compound	system	functional	remark	mean energy of the Ce f level in the conduction band (above the valence band edge) [eV]	bottom of the Ce f level in the conduction band (above the valence band edge) [eV]	top of the Ce f level in the conduction band (above the valence band edge) [eV]	filling of the Ce f level in the conduction band [%]	share on Ce of the Ce f level in the conduction band [%]
Zn2SnO4 (P4122) with 25% of the Sn sites occupied by Ce (3.1×10²¹ cm⁻³)	periodic neutral impurities, r2SCAN lattice of the undoped host, spin-orbit coupling neglected	HSE06 on r²SCAN geometries	not checked against measurements	4.37	4.09	4.66	0.0	95
rutile GeO2 (P42/mnm) with Ce on 2.08% of the Ge sites (7.5×10²⁰ cm⁻³)	periodic array of neutral dopants, at the undoped r2SCAN lattice, site symmetry mmm, no spin-orbit coupling	DFT-r2SCAN	not checked against measurements; another form is close in energy, and other methods may prefer it	3.08	2.81	3.47	0.0	92